Simulation summary

the reaction Ti(CH3CH(CH3)O)4(NH)* → Ti(CH3CH(CH3)OH)(CH3CH(CH3)O)3N* on N/Ti-terminated TiN(100) was studied in rev-vdW-DF2, where its N-H bond length in the transition state (breaking bond) equals 1.46 angstrom, its d(O–H) at the transition state for the incipient bond equals 1.14 angstrom, its modulus of the imaginary harmonic frequency of the transition structure on a rigid slab equals 626 cm^-1, its net QTAIM charge on the adsorbate in the transition state equals -1.24 e and its zero-point energy correction to the forward activation energy equals -0.06 eV.
the reaction Ta(CH3O)3(NH)* → Ta(CH3OH)(CH3O)2N* on N-terminated ε-TaN(10-11) was studied in rev-vdW-DF2, where its N-H bond length in the transition state (breaking bond) equals 1.41 angstrom, its d(O–H) at the transition state for the incipient bond equals 1.15 angstrom, its modulus of the imaginary harmonic frequency of the transition structure on a rigid slab equals 984 cm^-1, its net QTAIM charge on the adsorbate in the transition state equals -0.48 e and its zero-point energy correction to the forward activation energy equals -0.12 eV.
the reaction Mo((CH3)3CNH)((CH3)3CN)(NH3)* → Mo((CH3)3CNH2)((CH3)3CN)(NH2)* on Mo/N-terminated β-Mo2N(001) was studied in rev-vdW-DF2 (remark: the program warned about an electronic state; further bonds break past the saddle), where its N-H bond length in the transition state (breaking bond) equals 1.38 angstrom, its d(N–H) at the transition state for the incipient bond equals 1.26 angstrom, its modulus of the imaginary harmonic frequency of the transition structure on a rigid slab equals 1181 cm^-1, its net QTAIM charge on the adsorbate in the transition state equals -0.47 e and its zero-point energy correction to the forward activation energy equals -0.16 eV.